Computed values

Formula, Symmetry, Theory, Computed bandgap [eV]
AgTi2TaS6, P-31m, HSE06 hybrid DFT, 0.00